Calculated properties

formula  symmetry  case  method  boron-11 quadrupole coupling constant (QCC) [MHz]  site spin magnetisation (Voronoi-cell integration) [electrons]
h-BN  P63/mmc  Be on B's site next to a vacancy of N, at the measured lattice, charge -1, spin 1/2, about C2v symmetry, nucleus: B with 2 N at 1.47 to 1.52 Å, with the most spin, mean of 2 alike  r²SCAN on HSE06 geometries  1.74  0.300